Computed values

r2SCAN predicts that Mn<sub>4</sub>Co<sub>2</sub>SnSi in P-4m2, tetragonal has a density of states within about 0.2 eV of the Fermi energy of 0.898 states/eV per atom, a spin polarization near E<sub>F</sub> of -37.30 % and a largest single-site spin moment (m<sub>max</sub>) of 3.096 μ_B.
LDA predicts that In2CaGe in Fm-3m has a density of states within about 0.2 eV of the Fermi energy of 0.334 states/eV per atom and an average band velocity magnitude at E<sub>F</sub> of 9.190 10⁵ m/s.
r2SCAN predicts that BaIrRh<sub>2</sub>In<sub>4</sub> in R-3m, rhombohedral (+1.5% isotropic strain within the (11-20) plane) has a density of states within about 0.2 eV of the Fermi energy of 0.526 states/eV per atom, a ΔE vs. the undeformed cell of 4.175 meV per atom and a mean in-plane normal stress in the tension-positive convention of 1.890 GPa.
PBEsol gives HgGaSe<sub>2</sub> in I4/mcm, tetragonal (pressure: 4 GPa) a density of states within about 0.2 eV of the Fermi energy of 0.384 states/eV per atom.
PBEsol predicts that Ti5Ga2C3 in R-3m has a density of states within about 0.2 eV of the Fermi energy of 0.324 states/eV per atom.
WC gives Ru<sub>2</sub>CoSn in F-43m, cubic a density of states within about 0.2 eV of the Fermi energy of 1.293 states/eV per atom, an average band velocity magnitude at E<sub>F</sub> of 2.098 10⁵ m/s, a spin polarization near E<sub>F</sub> of -0.02 % and a largest single-site spin moment (m<sub>max</sub>) of 1.417 μ_B.
AM05 predicts that LaPd<sub>3</sub>B in Pm-3m, cubic (in the YbPd<sub>3</sub>B lattice) has a density of states within about 0.2 eV of the Fermi energy of 0.880 states/eV per atom.
PBEsol predicts that Y<sub>3</sub>ScGa<sub>4</sub> in Im-3m, cubic has a density of states within about 0.2 eV of the Fermi energy of 0.419 states/eV per atom.
vdW-DF3-opt1 predicts that Zr<sub>3</sub>V<sub>2</sub>C<sub>3</sub>N<sub>2</sub> in I4/mmm, tetragonal has a density of states within about 0.2 eV of the Fermi energy of 0.517 states/eV per atom.
LDA predicts that CoGaGe in P4/nmm, tetragonal (-2.4% isotropic strain within the (001) plane) has a density of states within about 0.2 eV of the Fermi energy of 0.555 states/eV per atom.
PBEsol predicts that Zr<sub>5</sub>Ge in P-62m, hexagonal has a density of states within about 0.2 eV of the Fermi energy of 1.002 states/eV per atom, a G<sub>Hill</sub> of 39.89 GPa, a Young's modulus (Voigt–Reuss–Hill average) of 106.5 GPa, a c<sub>11</sub> of 146.2 GPa, a c<sub>12</sub> of 76.82 GPa and a c<sub>13</sub> of 88.36 GPa.
HSE06 predicts that Hf<sub>4</sub>CN<sub>3</sub> in Cmmm, orthorhombic (in the Ti<sub>4</sub>CN<sub>3</sub> lattice) has a density of states within about 0.2 eV of the Fermi energy of 0.186 states/eV per atom.
TM predicts that Ta4C3P in R-3m has a density of states within about 0.2 eV of the Fermi energy of 0.377 states/eV per atom.
PBEsol gives Zn<sub>2</sub>GeVAs<sub>4</sub> in I-42m, tetragonal (in the Zn<sub>2</sub>GeSiAs<sub>4</sub> lattice) a density of states within about 0.2 eV of the Fermi energy of 0.280 states/eV per atom, a spin polarization near E<sub>F</sub> of 80.89 % and a largest single-site spin moment (m<sub>max</sub>) of 1.014 μ_B.
r2SCAN+SOC gives Hf<sub>2</sub>In<sub>2</sub>C in R-3m, rhombohedral (+1.5% isotropic strain within the (0001) plane) a density of states within about 0.2 eV of the Fermi energy of 0.328 states/eV per atom.
r2SCAN gives Ti<sub>3</sub>V<sub>2</sub>Hf<sub>3</sub> in Immm, orthorhombic (pressure: 8 GPa) a density of states within about 0.2 eV of the Fermi energy of 1.655 states/eV per atom.